DFT results

[r2SCAN] monoclinic O5SiTiZn [Cc], (001) facet: surface energy = 1.10 J/m²